crystal & system & theory & remark & average BEC of O along a [e] & average Born dynamical charge of O along b [e] & avg. O Born effective charge (BEC, cc component) [e] \\
\hline
(001) MgO/ZnO superlattice in the rock-salt structure & period of 3 + 1 cation planes, relaxed to zero stress, P4/mmm symmetry, axes a$_{pc}$ ≤ b$_{pc}$ & PBEsol on r2SCAN+rVV10 geometries & not checked against measurements & -2.07 & -2.07 & -2.06 \\